Simulation summary

Within r²SCAN with semicore states, an O atom (bonded to 1 In and 3 Zn at 1.96 to 2.17 Å) in amorphous In-Ga-Zn-O (In:Ga:Zn = 2:1:3) (non-defective cell, melt-quench realization 2) (remark: such values missed their lab check; a learned potential made the glass) is found to have a nuclear quadrupole coupling constant C_Q of ¹⁷O of -1.55 MHz.
Within PBEsol + Boltzmann transport with a constant relaxation time, PdTa2Se6 (C2/m) (structure optimized with r2SCAN, axes chosen so that a > c > b) (remark: the same calculation in r2SCAN missed its lab check on Hall coefficients for a constant mean free path; without dispersion, so weakly bound layers or chains may lie too far apart; the mean Hall coefficient's sign depends on the scattering that is assumed; so anisotropic that a polycrystal's value can lie far from the mean; numerically unsure, as it hardly conducts in one direction) is found to have an ordinary Hall coefficient R0 in the weak-field limit at 295 K, averaged over directions (negative for electron-like carriers) of -8.63 ×10⁻¹⁰ m³/C.
Within r²SCAN molecular dynamics, the recoil ejection of TiO from the surface of initially bare TiN(100), then modified (N replaced by 2 O: 1.4 per nm²) (kick along the outward normal to the group TiO as a whole, which has 4 Ti-N and 1 Ti-O bonds to the surface and whose Ti lies 1.65 Å below the highest atom, 0.71 nm² cell at 0 K, one trajectory after a recoil of 7.51 eV) is found to have a potential energy change at 170.93 fs of 6.78 eV.
Within r²SCAN-D4//ωB97X-D3(BJ), gaseous LaF3 (name: lanthanum trifluoride) is found to have an ionisation energy (vertical) of 11.63 eV and an AIE of 11.32 eV.
A Ga atom (bonded to 5 O; 3.72 Å from the defect) at an O vacancy holding two H (charge +2; as one H on metal and a hydroxyl; the missing O was bonded to 1 In and 2 Ga; nearest metals Ga at 1.8 Å, In at 2.1 Å, Ga at 2.2 Å, In at 3.3 Å and Ga at 3.6 Å) in amorphous In-Ga oxide (In:Ga = 1:2) was studied in HSE06 on r²SCAN geometries (remark: such values missed their lab check; a learned potential made the glass; the structure isn't a minimum in HSE06), where its ⁷¹Ga quadrupole coupling C_Q (eQV_zz/h) equals 11.3 MHz.
The W interstitial (W_i) in monoclinic HfO2 (charge +1, spin 1/2, about C1 symmetry, nucleus: O with 3 Hf at 2.03 to 2.12 Å, 2.93 Å from the atom with the most spin) was studied in r²SCAN on HSE06 geometries (remark: in a test radical the isotropic part was over 25% off the all-electron value), where its ¹⁷O hyperfine coupling (Axx + Ayy + Azz)/3 equals -22.9 MHz and its anisotropic part b of the ¹⁷O hyperfine interaction (A∥ = a_iso + 2b) equals -4.29 MHz.
A metal with a share of the trapped electrons at an O vacancy (charge 0) in amorphous In-Ga-Zn-O (In:Ga:Zn = 2:1:2) was studied in LAK ΔSCF on r²SCAN geometries (remark: not checked against measurements; a learned potential made the glass; some sites may ionize in a larger cell), where its site-averaged In 3d CLS (12 In sites, site BE minus mean In BE in the defect-free film) equals -0.33 eV, its lowest In 3d chemical shift from the mean indium binding energy in the defect-free film (12 sites where the atom is indium) equals -0.72 eV, its In 3d core-level binding energy shift relative to the In average in the defect-free film (maximum over 12 sites where the atom is In) equals -0.06 eV, its 1σ of the In 3d CLS (N = 12 sites with In as that atom) equals 0.24 eV, its average In 3d chemical shift for indium bonded to 4 O (7 sites, relative to the mean indium binding energy in the defect-free film) equals -0.26 eV and its average In 3d chemical shift for indium bonded to 5 O (3 sites, relative to the mean indium binding energy in the defect-free film) equals -0.29 eV.
The Al interstitial (Al_i) in β-Si3N4 (P6_3/m) was studied in HSE06 (remark: a lower state may be missing; the guest may have taken a host atom's site; this method missed its lab check on levels), where its ZPL (h⁺ capture at q = 0) equals 3.11 eV, its reorganization energy for hole capture by the q = 0 defect equals 1.03 eV, its average phonon energy for hole capture in charge state 0 equals 53 meV, its lower-bound estimate of the Huang–Rhys parameter S for hole trapping in charge state 0 equals 19.3, its classical barrier ΔEb for non-radiative hole capture in the 0 charge state equals 1.04 eV and its PL peak position for radiative hole capture by the 0 charge state equals 2.08 eV.
Y-substituted wurtzite GaN (8.33% cation-site substitution) ((0001) epitaxial film, -3% biaxial strain, alloy modeled by one Ga44Y4N48 SQS) was studied in PBEsol (remark: not checked against measurements), where its static dielectric constant in the c-plane, strain-clamped equals 10.09 and its ε33^S (static) equals 11.56.
Within HSE06-D3(BJ)//r²SCAN+rVV10, the reaction O-H* + Ru(EtCp)2 → O-Ru(EtCp)* + EtCpH (Ru(EtCp)2 = bis(ethylcyclopentadienyl)ruthenium) at a full inhibitor layer of hexamethyldisilazane (bound by SiMe3(NHSiMe3) + H* → SiC3H9* + SiC3H11N; 2.8 per nm²) on amorphous SiO2 with 4.1 OH per nm² (1.45 nm² cell) (remark: not checked against measurements; from a constrained structure, not a true saddle; one patch of a glass that a learned potential made; the slab has a lower form) is found to have a ΔE‡ relative to the separated reactants of 5.22 eV and an activation barrier relative to the adsorbed state of 5.83 eV.
the gas-phase dissociation Zn(OMe)2⁺ → Zn(OMe) + OCH3⁺ (rearranged) was studied in ωB97M-V//ωB97X-D3(BJ) (remark: not checked against measurements), where its dissociation energy (T = 0 K) equals 1.20 eV.
Within PBEsol on rescaled r²SCAN geometries, a freestanding [100]-oriented nanowire, 1.84 nm in diameter, of AlRu (Pm-3m) (60-atom Al30Ru30 repeat unit) (remark: not checked against measurements) is found to have a per-atom excess energy E_exc vs. bulk (0 K) of 0.497 eV/atom and a (E − E_bulk)/A at 0 K (A the nominal surface area) of 2.78 J/m^2.